r2SCAN gives NiAl2 [P-62m] a density of states within about 0.2 eV of the Fermi level of 0.356 states/eV per atom.